DFT results

| Formula | Space group | Case | Method | Remark | Result |
|---|---|---|---|---|---|
| Rh | Fm-3m | interstitial C, most stable site, C next to 6 Rh, C taken from diamond | RPBE on rescaled r²SCAN geometries | the same calculation in r2SCAN missed its lab check on heats of solution | heat of solution without zero-point correction 0.77 eV |
| gas-phase dissociation TaCl2(OMe) → TaCl2 + OCH3 | - | - | r²SCAN-D4//ωB97X-D3(BJ) | not checked against measurements; a ground state's spin is unsure | bond dissociation energy (BDE) at 0 K 4.92 eV |
| Au adatom at the S surface of suspended single-layer Janus 2H-MoSSe | - | - | r²SCAN+rVV10 with spin–orbit coupling | such values missed their lab check | (+1/0) donor level above the valence band 0.48 eV; donor ionization energy (+1/0) 1.12 eV; (+1/0) charge transition level relative to the vacuum level -5.34 eV; acceptor ionization energy (0/-1) 1.78 eV; (0/-1) acceptor level below the conduction band -0.19 eV; (0/-1) charge transition level relative to the vacuum level -4.03 eV |
| a-SiO<sub>2</sub> with 4.1 OH/nm² | - | reaction O-H* + O-HfCl3* → (O)2HfCl2* + HCl (later ligand exchange; following O-H* + HfCl4 → O-HfCl3* + HCl; the grafted Hf is bonded to one O and one OH of the surface), cell cross-section 1.45 nm² parallel to the surface | transition-state theory on RPBE//r²SCAN+rVV10 | r2SCAN+rVV10 missed its lab check on barriers; a higher saddle may lie on the way; one patch of a glass that a learned potential made; the products lie above the transition state | log10[k(100 °C)/s⁻¹] 11.8 |
| baddeleyite-type HfO<sub>2</sub> | - | Cr dopant on a Hf site | DD-RSH-CAM | less sure for a partly filled d or f shell; this method missed its lab check | (-1/-2) double acceptor level above the valence band 5.08 eV; (-1/-2) double acceptor level below the conduction band 1.70 eV |
| amorphous In-Ga-Zn oxide (In:Ga:Zn = 2:1:1) | - | O atom (bonded to 3 In; 3.80 Å from the defect) at an O vacancy (charge +2; the missing O was bonded to 3 In and 1 Zn; nearest metals In at 2.2 Å, In at 2.2 Å, In at 2.4 Å, Zn at 2.9 Å and In at 3.6 Å) | r²SCAN | not checked against measurements; a learned potential made the glass; includes a lasting rearrangement of the glass; without the cell's charged background, about 0.2 eV higher per unit of positive charge; with the core hole its sign may differ | initial-state ΔBE(O 1s) vs. the O mean in the defect-free film -0.02 eV; O 1s BE shift (initial state only, same atom, defective minus pristine) 0.31 eV |
| gaseous Fe(CO) | - | name: carbonyliron | CCSD(T)//ωB97X-D3(BJ) | not checked against measurements | E(neutral) − E(anion) at the anion's equilibrium geometry 1.14 eV |
| hexagonal Ru | P6<sub>3</sub>/mmc | interstitial Br (Br<sub>i</sub>) diffusion | PBEsol on rescaled r²SCAN geometries | not checked against measurements; the small cell strains the interstitial, raising its energy; the small cell strains the saddle, raising its energy | E<sub>m</sub> in the (001) plane (w/o ZPE) 0.60 eV; activation energy for migration in the (001) plane including r2SCAN zero-point energy 0.59 eV |